1. MnZr$_{2}$ [C2/m]: r2SCAN mean Bader atomic volume of zirconium 20.1 Å3, mean Bader atomic volume of manganese 21.7 Å3